Computed values

amorphous In-Zn oxide (In:Zn = 1:1), O atom (bonded to 3 In and 1 Zn; 2.73 Å from the defect) at an O vacancy holding one H (charge -1; as H on metal; the missing O was bonded to 4 In; nearest metals In at 1.9 Å, In at 2.1 Å, In at 2.3 Å, In at 2.6 Å and Zn at 3.1 Å) by HSE06 on r²SCAN geometries (remark: such values missed their lab check; a learned potential made the glass; it may ionize in a larger cell; metals trap two of the electrons, and in HSE06 such forms are almost never as stable as charge +1) -> C_Q (e²qQ/h) of ¹⁷O 2.08 MHz